DFT results

| Crystal | Case | Theory | Remark | C_Q(⁷¹Ga) [MHz] | ηQ |
|---|---|---|---|---|---|
| reduced-density amorphous InGaZnO4 (ρ = 5.24 g cm⁻³) | Ga atom (bonded to 5 O; 3.09 Å from the defect) at interstitial H (charge -1; as H on metal; nearest metals Ga at 1.6 Å, In at 2.0 Å, Ga at 2.9 Å, Ga at 3.1 Å and Ga at 3.1 Å) | DFT (r2SCAN) | such values missed their lab check; a learned potential made the glass; usually not the lowest form at this charge | 17.2 | 0.62 |